Simulation summary

crystal & space group & case & functional & remark & result \\
\hline
tin disulfide (SnS$_{2}$) & R$\bar{3}$m & under uniaxial strain of +2.4% in the [1$\bar{1}$00] direction & r²SCAN+D3(BJ) & - & strain energy per atom 4.857 meV/atom; longitudinal stress in uniaxial tension (+) or compression (−) 2.815 GPa \\
UGe3 & Pm-3m & - & PBEsol+SOC & - & density of states within about 0.4 eV of the Fermi energy 1.058 states/eV per atom \\
Mn$_{5}$B$_{2}$Ga & I4/mcm & - & r2SCAN meta-GGA & - & calculated VBM–CBM gap 0.00 eV \\
HfPt$_{7}$ & I4/mmm & - & MACE-MPA-0 (machine-learned potential) & - & C$_{44}$ 86.71 GPa; ν$_{VRH}$ 0.354; longitudinal sound velocity v$_{l}$ (polycrystalline) 4.103 km s⁻¹; transverse elastic wave velocity in the polycrystal 1.948 km s⁻¹; θ$_{D}$ from the mean sound velocity 258.9 K \\
TiN$_{2}$O$_{6}$F$_{2}$ & P$\bar{3}$m1 & - & SevenNet-0+D3(BJ) (machine-learned potential) & - & ΔH$_{f}$ -0.97 eV/atom \\
WSe$_{3}$O$_{12}$ & C2 & under uniaxial strain of -1% in the [001] direction & HSE06 hybrid DFT & - & cell volume per atom 9.5 Å3/atom \\
SiGe$_{8}$C & R3m & - & v2-sregTM & doubtful: the k-mesh, or the interpolation on it, may be too coarse & density of states within about 0.2 eV of the Fermi energy 0.064 states/eV per atom \\
Cd$_{2}$SeTe & P$\bar{4}$m2 & under uniaxial strain of +2% in the [100] direction & r2SCAN meta-GGA & without LO-TO splitting & maximum zone-center phonon frequency (no LO-TO splitting) 165 cm⁻¹ \\